DFT results

LDA run on CdI2-type SiS2 (space group P-3m1), -1.5% biaxial strain in the (0001) plane finished: lowest zone-centre optic mode frequency (negative when imaginary) = 238.2 cm⁻¹
HSEsol run on L12 CrPd3 (space group Pm-3m), +6.75% shear strain between [110] and [001] (remark: not the ground state) finished: lowest zone-centre optic mode frequency (negative when imaginary) = 125.7 cm⁻¹